ThSi2-type YSi2 (No. 141), (110) in-plane biaxial strain of -1.5%
functional: DFT-PBEsol
density of states N(E) averaged over approximately EF ± 0.2 eV: 0.420 states/eV per atom
E(ε) − E(0): 5.074 meV atom⁻¹
average in-plane stress (tensile positive): -2.975 GPa